Simulation summary

## amorphous HfO2 with 6.7×10¹⁴ OH/cm², full inhibitor layer of dichlorodimethylsilane (bound by SiMe2Cl2 + H* → SiC2H6Cl* + HCl), 1.19 nm² cell, 3.3 molecules per nm²
r2SCAN+rVV10 results
remark: this method missed its lab check on layers' densities and losses; one patch of a glass that a learned potential made
mean reaction energy per molecule: -0.35 eV

## clean TiN(100) surface, Si2Cl6 adsorbed on a full inhibitor layer of butanethiol (bound by BuSH → C4H9S* + ½ H2; 5.6 per nm²), 1.78 nm² cell, gas at 10 Pa
transition-state theory on r2SCAN+rVV10 results
remark: not checked against measurements; the reference layer relaxed to a lower form; with estimated vibrations
log10 of the equilibrium fractional coverage by the intact molecule, ignoring reactions (400 °C): -11.1